formula  space group  system  theory  electron effective mass [m_e]
BaSr2Sn3O9  #123  -  r2SCAN+rVV10  0.22
beryllium selenate (BeSeO4)  #82  cell parameters taken from BeSO4  PBEsol  0.71
lanthanum yttrium oxide (LaYO3)  #167  -  LDA  0.65
K5Sr2Sb3  #139  -  PBE+D3(BJ)  0.15
scandium niobate (ScNbO4)  #65  -  AM05  0.82
h-boron nitride  #194  -3% [11-20] uniaxial strain, lateral dimensions fixed  PBE  0.54
SnCdSe2  #160  -  r2SCAN  0.18
Al3B3N5As  #8  -  PBEsol  0.54